Computed values

Crystal	Symmetry	Theory	Remark	Result
AlYTeO6	P-31c, #163	DFT-r2SCAN	-	density ρ 5.28 g/cm³; energy relative to competing phases -11 meV atom⁻¹; atomization energy per atom 5.60 eV/atom
CdAg2SiTe2Se2	P1, #1	r2SCAN+rVV10	-	formation enthalpy -0.29 eV/atom
(01-18) Ge2Te3 surface	R-3m, #166	r2SCAN+rVV10	-	surface formation energy 0.33 J/m2
RuP3	P-1	DFT-HSE06	-	volume per atom 15.0 Å³ per atom
SrNd2Se4	I-42d	G₀W₀@r2SCAN	4f levels left out	minimum direct G0W0 band gap (r2SCAN starting point) 3.06 eV; minimum direct gap minus fundamental gap from G0W0 on top of r2SCAN 0.00 eV
Mg2BiO4	Fd-3m, #227	DFT-r2SCAN	-	equilibrium crystal shape (ECS) elongation 1; Wulff shape flatness 1; mean specific surface energy of the Wulff polyhedron 0.906 J/m2; formation energy of a 5 nm nanoparticle -2.027 eV/atom; particle sphericity from the Wulff construction 0.96
In15MnSb8P8	C2, #5	r2SCAN+rVV10	-	net magnetization 0.13 μB/atom
BeGeN2	Pna2_1, #33	derived from a search for surface states (r2SCAN)	may differ on a face or cut of like energy	surface-to-bulk band gap ratio (semilocal DFT) 74 %